{"compound": "the gas-phase ion-pair formation e⁻ + SnMe2(tBu) → SnMe(tBu)⁺ + CH3⁻ + e⁻", "method": "ωB97M-V//ωB97X-D3(BJ)", "remark": "not checked against measurements", "thermodynamic threshold energy at 0 K [eV]": 8.84}
{"compound": "the gas-phase dissociative ionization e⁻ + OsOF2 → OsF2 + O⁺ + 2 e⁻", "method": "ωB97M-V//ωB97X-D3(BJ)", "remark": "not checked against measurements", "thermodynamic threshold energy at 0 K [eV]": 19.22}
{"compound": "gas-phase dissociative electron attachment e⁻ + In(EtCp)Me2 → In(EtCp)Me + CH3⁻", "method": "PBE0-D3(BJ)//ωB97X-D3(BJ)", "remark": "not checked against measurements", "thermodynamic threshold energy at 0 K [eV]": 2.52}
{"compound": "gas-phase dissociative electron attachment e⁻ + AlCl(OEt) → AlCl⁻ + OEt", "method": "ωB97M-V//ωB97X-D3(BJ)", "remark": "not checked against measurements; a structure keeps a stray imaginary mode", "thermodynamic threshold energy at 0 K [eV]": 2.55}
{"compound": "the gas-phase ion-pair formation e⁻ + C2H3F → CH2=CF⁺ + H⁻ + e⁻", "system": "parent molecule: fluoroethylene", "method": "PBE0-D3(BJ)//ωB97X-D3(BJ)", "remark": "not checked against measurements", "thermodynamic threshold energy at 0 K [eV]": 12.86}
{"compound": "gas-phase dissociative electron attachment e⁻ + BCl(NMe3) → B(NMe3) + Cl⁻", "method": "B2GP-PLYP-D3(BJ)//ωB97X-D3(BJ)", "remark": "not checked against measurements", "thermodynamic threshold energy at 0 K [eV]": 1.27}
{"compound": "the gas-phase dissociative electron attachment e⁻ + SiCl(OMe)3 → SiCl(OMe)2 + OCH3⁻", "method": "B2GP-PLYP-D3(BJ)//ωB97X-D3(BJ)", "remark": "not checked against measurements", "thermodynamic threshold energy at 0 K [eV]": 3.73}
{"compound": "gas-phase EI fragmentation pathway RuO4 + e⁻ → RuO3 + O⁺ + 2e⁻", "method": "PBE0-D3(BJ)//ωB97X-D3(BJ)", "remark": "not checked against measurements", "thermodynamic threshold energy at 0 K [eV]": 17.60}